DFT results

DD-r²SCAN predicts that a substitutional tin impurity at the gallium site next to a substitutional lithium impurity at the zinc site in ZnGaInO4 in P2/m, no. 10 (cation-ordered phase, lowest-total-energy configuration at each defect charge) (remark: the supercell may bias an open shell's anisotropy; not checked against measurements) has a lowest principal value of the elastic dipole (positive if it expands the crystal) (charge +1, Fermi level at the valence band top) of 8.0 eV, a middle principal value of the elastic dipole (positive if it expands the crystal) (charge +1, Fermi level at the valence band top) of 8.4 eV and a highest principal value of the elastic dipole (positive if it expands the crystal) (charge +1, Fermi level at the valence band top) of 11.8 eV.